ordered monolayer of NbOI2-type NbOClBr with alternating Cl and Br bridges whose metals pair up across Cl, after relaxation of an initially polar structure by DFT-PBEsol (remark: not checked against measurements) → lattice constant along the M–O chain axis 3.865 Å, lattice vector length along the halogen-bridged axis 6.842 Å, thickness measured from the bottom atomic plane to the top atomic plane 3.87 Å, metal dimerization d_long − d_short across the halogen bridges 0.989 Å, in-plane electric polarisation (P_2D) 132 pC/m, effective charge from the dipole moment per metal atom divided by its polar displacement 10.2 e